Within CCSD(T)//ωB97X-D3(BJ), the gas-phase reaction e + SeH(NCO) → Se(NCO) + H⁺ + 2e (remark: not checked against measurements) is found to have a thermochemical threshold energy at 0 K of 16.61 eV.
Within PBE0-D3(BJ)//ωB97X-D3(BJ), the gas-phase dissociative electron attachment e⁻ + Ru(C6H6)(cod) → Ru(cod)⁻ + C6H6 (cod: 1,5-cyclooctadiene) (remark: not checked against measurements) is found to have a thermochemical threshold energy at 0 K of 2.25 eV.
the gas-phase dissociative electron attachment e⁻ + WCpH2 → WCpH⁻ + H was studied in r²SCAN-D4//ωB97X-D3(BJ) (remark: not checked against measurements; a ground state's spin is unsure), where its thermochemical threshold energy at 0 K equals 2.26 eV.
Within ωB97M-V//ωB97X-D3(BJ), the gas-phase dissociative electron attachment e⁻ + AlH(NMe2) → AlH⁻ + NMe2 (remark: not checked against measurements) is found to have a thermochemical threshold energy at 0 K of 2.25 eV.